iridium (Fm-3m, #225), (3 2 0) face, vicinal to (110), no surface reconstruction by DFT (PBEsol) (remark: not checked against measurements) → surface energy 3.47 J/m²
amorphous Ga2O3 (a-Ga2O3), O atom (bonded to 2 Ga at 1.84 to 1.90 Å), non-defective cell, melt-quench realization 6 by r2SCAN with semicore states (remark: such values missed their lab check; a learned potential made the glass) → quadrupole coupling C_Q of ¹⁷O -4.72 MHz